DFT results

* α-quartz SiO2 (space group P3221), F on O's site next to Sn on Si's site, net spin 0 μB at charge +1 and 1 μB at charge 0, in a metastable form at charge +1: DD-r²SCAN (remark: it has rearranged away from the named sites; one vibration describes it poorly; such values missed their lab check) dimensionless Huang–Rhys coupling constant S for the defect relaxing in charge state +1 from its charge 0 geometry 99, effective mode energy in charge state +1, one-dimensional +1/0 configuration coordinate 19 meV, dimensionless Huang–Rhys coupling constant S for the defect relaxing in charge state 0 from its charge +1 geometry 130, effective mode energy in charge state 0, one-dimensional +1/0 configuration coordinate 17 meV, full width at half maximum of the emission band at 0 K for electron capture at charge +1 0.57 eV, full width at half maximum of the emission band at 0 K for hole capture at charge 0 0.55 eV